According to GGA-PBE, In6P5As [No. 21] (-0.8% (001) biaxial strain) has a unit cell dimension a of 5.948 Å, a b-axis lattice constant of 17.84 Å, a c of 6.047 Å, a D_calc of 4.755 g cm⁻³, a mean NN distance of 2.582 Å and a shortest In–neighbor distance in the first coordination shell of 2.576 Å. According to GGA-PBEsol, ordered Sc0.5In0.5N [No. 123] (uniaxial [001] strain of +3%) has a unit cell dimension a of 3.190 Å, a c of 4.738 Å, a D_calc of 6.469 g cm⁻³, a mean NN distance of 2.255 Å, a shortest Sc–neighbor distance in the first coordination shell of 2.255 Å and a maximum first-shell bond length around scandium of 2.369 Å. According to GGA-PBEsol, ordered PbHf0.5Ti0.5O3 [No. 107] has a unit cell dimension a of 5.656 Å, a c of 8.186 Å, a D_calc of 9.342 g cm⁻³ and a mean NN distance of 2.059 Å. At the GGA-PBEsol level, ordered Mg0.5Zn0.5O [No. 156] (+1% (11-20) biaxial strain) shows a unit cell dimension a of 3.283 Å, a c of 5.182 Å, a D_calc of 4.220 g cm⁻³, a mean NN distance of 1.978 Å, a shortest O–neighbor distance in the first coordination shell of 1.969 Å and a maximum first-shell bond length around oxygen of 1.996 Å.